Zr5S4 (space group I4/m), external pressure of 10 GPa
functional: r2SCAN
(V − V_0)/V_0: -8.669 %

C4Cl3CoO4Ge (space group R3), external pressure of 1 GPa
functional: r2SCAN+D3(BJ)
(V − V_0)/V_0: -7.515 %

Cu2Mo2Nb3 (space group R3m), external pressure of 4.5 GPa
functional: r2SCAN
(V − V_0)/V_0: -2.412 %

Pt5S8Se2 (space group P-3m1), external pressure of 1 GPa
functional: HSE06+D3
(V − V_0)/V_0: -4.529 %

Sr2Ba2Se3Te (space group I4/mmm), external pressure of 8 GPa
functional: HSE06
(V − V_0)/V_0: -14.10 %

GeTiO3 (space group P4mm), at 16 GPa
functional: HSE06
(V − V_0)/V_0: -15.18 %

bromoform (CHBr3) (space group P63), at 4 GPa
functional: HSE06+D3
(V − V_0)/V_0: -25.82 %

V2MgO4 (space group I4_1/amd), external pressure of 2.5 GPa
functional: r2SCAN
(V − V_0)/V_0: -1.298 %

W2Ca6N6O (space group R-3), external pressure of 9 GPa
functional: r2SCAN
(V − V_0)/V_0: -8.911 %

TiMoCSi (space group R3m), external pressure of 1.5 GPa
functional: r2SCAN
(V − V_0)/V_0: -0.816 %

Pt2Hf2S3Se5 (space group P3m1), external pressure of 4 GPa
functional: r2SCAN+D3(BJ)
(V − V_0)/V_0: -8.441 %

AuSe2Br6 (space group P-1), external pressure of 4 GPa
functional: r2SCAN+D3(BJ)
(V − V_0)/V_0: -15.78 %

YRh2B2C (space group I4/mmm), at 20 GPa
functional: r2SCAN
(V − V_0)/V_0: -7.597 %

Sc4AgGa2In (space group R-3m), at 16 GPa
functional: r2SCAN
(V − V_0)/V_0: -13.39 %

CoIr2Zr4 (space group R-3m), external pressure of 8 GPa
functional: r2SCAN
(V − V_0)/V_0: -4.563 %

Ta8Co3NiAl12 (space group R-3m), at 10 GPa
functional: r2SCAN
(V − V_0)/V_0: -4.741 %